Computed values

r2SCAN meta-GGA run on FePd5Cu6 in Immm finished: μ_Fe = 3.46 μ_B
r2SCAN meta-GGA run on Ti3Ru2 in P4/mmm finished: bulk modulus B0 = 191 GPa
r2SCAN meta-GGA run on TiTaGe2Sb2 in P4mm finished: N(EF) including spin-orbit coupling = 0.29 per eV per atom
r2SCAN meta-GGA run on zinc metal (Zn) in C2/m finished: ρλ product along the least favorable axis = 11.3 ×10⁻¹⁶ Ω m²
r2SCAN+U+rVV10 run on TlCrSnBr6 in P312 finished: E_form = -0.87 eV/atom
r2SCAN meta-GGA run on Ta11Ga4 in P2/m finished: mean net atomic charge of Ta from Bader analysis = 0.28 e, mean net atomic charge of Ga from Bader analysis = -0.78 e
r2SCAN meta-GGA run on La6PdAu2 in P21/c finished: E_form = -0.55 eV/atom
r2SCAN+rVV10 run on C16H40As2N2Se6 in P-1 finished: energy spacing of the two uppermost valence bands = 0.09 eV
r2SCAN meta-GGA run on EuRuGe in P4/nmm finished: interband imaginary permittivity ε″ at 3 eV = 11, interband imaginary permittivity ε″ at 5 eV = 8.1
r2SCAN meta-GGA run on rhombohedral double perovskite Ba2BiSbO6 finished: hole effective mass in the ab plane = 0.80 m0, hole effective mass along [001] = 0.82 m0
r2SCAN shifted to the HSE06 gap run on BaSi(PO4)2 in C2/m finished: n(589 nm) at 5° from the a axis = 1.64, b-axis refractive index at 589 nm = 1.64, principal refractive index at 589 nm (axis nearly normal to the ab plane) = 1.67
r2SCAN meta-GGA run on La4RuZn2 in C2/m finished: C11 = 51.6 GPa, C12 = 31.4 GPa, C13 = 30.1 GPa, C22 = 72.9 GPa, C23 = 43.3 GPa, C33 = 50.5 GPa